Computed values

C7H13BCl3NTi (space group P21); r2SCAN+rVV10 shifted to the HSE06 gap; real part of the refractive index for E ∥ b at 589 nm: 1.80; 589 nm refractive index for polarization 25° off the c-axis: 1.81; refractive index at 589 nm in a direction 41° from the a axis: 1.87
Rh2CuSn2 (space group Pmma, #51); r²SCAN; absorption cross section per unit volume of a small sphere in water from 400 to 700 nm: 19 μm²/μm³; absorption cross section per unit volume of a small sphere in water from 700 to 1350 nm: 6.5 μm²/μm³
Pd4Zn8In (space group Pmm2, #25); r²SCAN; average Bader volume per Pd atom: 17.8 Å^3; average Bader volume per Zn atom: 13.0 Å^3; average Bader volume per In atom: 22.2 Å^3
CaYAuSe3 (space group P2_1/m, #11); r²SCAN; single-crystal elastic constant C11: 75.2 GPa; single-crystal elastic constant C12: 32.5 GPa; single-crystal elastic constant C13: 40.7 GPa; single-crystal elastic constant C22: 116 GPa; single-crystal elastic constant C23: 31.1 GPa; single-crystal elastic constant C33: 74.2 GPa
SrCaPd4In2 (space group P-6m2, #187); r²SCAN; nearest-neighbour Pd–In distance: 2.73 Å; nearest-neighbour Ca–Pd distance: 2.89 Å; nearest-neighbour Sr–Pd distance: 3.19 Å
Sc5Co4Ag (space group P4/mmm); r²SCAN; nearest-neighbour Sc–Co distance: 2.68 Å; nearest-neighbour Sc–Ag distance: 3.00 Å
Sr5Ca (space group Cmmm, #65); r²SCAN; single-crystal elastic constant C44: 8.6 GPa; single-crystal elastic constant C55: 8.5 GPa; single-crystal elastic constant C66: 9.3 GPa
Mg6InSn (space group P-6m2); r²SCAN; single-crystal elastic constant C11: 74.0 GPa; single-crystal elastic constant C12: 34.8 GPa; single-crystal elastic constant C13: 30.9 GPa; single-crystal elastic constant C33: 73.5 GPa; single-crystal elastic constant C44: 13.0 GPa
TlUCl6 (space group C2/m, #12); r2SCAN+rVV10; Vzz(Tl): -2.66 ×10²¹ V/m²; asymmetry parameter of the electric field gradient at Tl: 0.20
TiV2Te6 (space group C2/m, #12); r2SCAN+rVV10; average Bader volume per Ti atom: 10.8 Å^3; average Bader volume per V atom: 11.6 Å^3; average Bader volume per Te atom: 33.7 Å^3
ScHfRu2 (space group Fm-3m, #225); r²SCAN; ε″ (interband, 3 eV): 15; ε″ (interband, 5 eV): 17
La4RuSi (space group C2/c, #15); r²SCAN; nearest-neighbour La–Ru distance: 2.75 Å; nearest-neighbour La–Si distance: 3.14 Å